Simulation summary

- Ag2SiSe3 [Cmc21], mobile electrons: HSE06 with spin–orbit coupling thermopower at 300 K for a doping level of 1e+18 cm⁻³ -270 uV/K, thermopower at 300 K for a doping level of 1e+19 cm⁻³ -105 uV/K, thermopower at 300 K for a doping level of 1e+20 cm⁻³ -28 uV/K
- Cu3POSe3 [Cm]: DFT-r2SCAN index of refraction (polarization at polar angle 66° from z, azimuth 180° from x) 2.796, index of refraction (polarization at polar angle 24° from z, azimuth 0° from x) 2.927, nb 3.259
- Ba2NCl [R-3m], hole-type charge carriers: HSE06 with spin–orbit coupling thermopower at 900 K for a doping level of 1e+18 cm⁻³ 825 uV/K, thermopower at 900 K for a doping level of 1e+19 cm⁻³ 627 uV/K, thermopower at 900 K for a doping level of 1e+20 cm⁻³ 428 uV/K, thermopower at 900 K for a doping level of 1e+21 cm⁻³ 233 uV/K
- SiO2 [I-43m]: DFT-r2SCAN vibrational frequency with the highest IR intensity 1093 cm^-1, integrated intensity of the strongest infrared absorption band 1841 km/mol, total infrared absorption intensity 2414 km/mol, highest polar LO phonon frequency 1230 cm^-1